Computed values

crystal	system	functional	remark	σp(T = 300 K) for direct multiphonon capture of a hole at a defect of charge +2 [cm²]
wurtzite gallium mononitride	vacancy–Mn complex (VN–MnGa), M_tot = 4 μ_B at q = +3, M_tot = 3 μ_B at q = +2	DD-r²SCAN + one-dimensional multiphonon theory with HSE06 coupling	a lower electronic state was found; the repulsion is overstated; such values missed their lab check badly, and real capture can be far faster	3.4e-19